Computed values

HSE06, on the structure from r²SCAN+U, of the electrons alone, at long wavelengths predicts that TiGaF₆ in P1̄ has a birefringence of 0.016 and a refractive index of 1.494.

HSE06+D3, of the electrons alone, at long wavelengths predicts that CuPt-ordered Ga₂AsP in R3m has a birefringence of 0.001 and a refractive index of 3.091.